{"formula": "TlSn2Br5", "sg": "I4/mcm", "case": "(001) surface, ending in half a plane of Sn2Br over 2 Br", "xc": "r²SCAN+rVV10", "Δz of surface Br (positive away from the slab center) [Å]": 0.32}
{"formula": "Fe2Si (diiron silicide)", "sg": "P-3m1, trigonal", "case": "(11-20) surface plane, Fe2Si termination above Fe2Si", "xc": "r2SCAN", "Δz of surface Si (positive away from the slab center) [Å]": 0.10}
{"formula": "LaRu2Ge2", "sg": "I4/mmm, tetragonal", "case": "(101) surface plane, Ge termination above Ru", "xc": "r2SCAN", "Δz of surface Ge (positive away from the slab center) [Å]": 0.07}
{"formula": "CaCN2 (calcium carbodiimide)", "sg": "R-3m, rhombohedral", "case": "(11-20) surface plane, CaCN2 termination above CaCN2", "xc": "r2SCAN", "Δz of surface Ca (positive away from the slab center) [Å]": -0.18, "Δz of surface N (positive away from the slab center) [Å]": -0.08, "Δz of surface C (positive away from the slab center) [Å]": -0.08}
{"formula": "ZrCuGeAs", "sg": "P4/nmm, tetragonal", "case": "(112) surface plane, As termination above Zr", "xc": "r2SCAN", "Δz of surface As (positive away from the slab center) [Å]": 0.08}
{"formula": "ErCoSi", "sg": "Pnma, orthorhombic", "case": "(100) surface plane, Si termination above Co", "xc": "r2SCAN", "Δz of surface Si (positive away from the slab center) [Å]": 0.01}
{"formula": "TiV3O8", "sg": "Cm, monoclinic", "case": "(010) surface plane, TiV3O8 termination above TiV3O8", "xc": "r2SCAN", "Δz of surface Ti (positive away from the slab center) [Å]": -0.03}
{"formula": "Pd2ZrGa", "sg": "Fm-3m", "case": "(111) surface, ending in half a plane of Ga over Pd", "xc": "r2SCAN", "Δz of surface Ga (positive away from the slab center) [Å]": -0.33}
{"formula": "La6PtSn2", "sg": "P-62m", "case": "(10-10) surface, ending in half a plane of La2Pt over La", "xc": "r2SCAN", "Δz of surface Pt (positive away from the slab center) [Å]": -0.77}
{"formula": "cubic lead scandium tantalum oxide", "case": "(110) surface plane, half a layer of O termination above Pb2ScTaO2", "xc": "r2SCAN", "Δz of surface O (positive away from the slab center) [Å]": -0.13}
{"formula": "SeO2 (selenious anhydride)", "sg": "P212121, orthorhombic", "case": "(001) surface plane, O termination above Se", "xc": "r²SCAN+rVV10", "Δz of surface O (positive away from the slab center) [Å]": -0.05}
{"formula": "LaP2 (lanthanum diphosphide)", "sg": "Cc, monoclinic", "case": "(010) surface plane, La2P termination above 2 P", "xc": "r2SCAN", "Δz of surface P (positive away from the slab center) [Å]": 0.03}
{"formula": "Tutton salt Tl2Zn(SO4)2·6H2O", "case": "(100) surface plane, O termination above O and TlH", "xc": "r2SCAN", "Δz of surface O (positive away from the slab center) [Å]": -0.14}
{"formula": "Ag2SbBS4", "sg": "Pmn21, orthorhombic", "case": "(010) surface plane, 2 Ag termination above 2 S", "xc": "r2SCAN", "Δz of surface Ag (positive away from the slab center) [Å]": -0.46}
{"formula": "La2ScRhO6", "sg": "P21/c, monoclinic", "case": "(001) surface plane, half a layer of La2O2 termination above 2 O", "xc": "r2SCAN", "Δz of surface La (positive away from the slab center) [Å]": -0.31, "Δz of surface O (positive away from the slab center) [Å]": -0.03}
{"formula": "MgCu2-type BaRh2", "case": "(100) surface plane, half a layer of Ba termination above 2 Rh", "xc": "r2SCAN", "Δz of surface Ba (positive away from the slab center) [Å]": -0.04}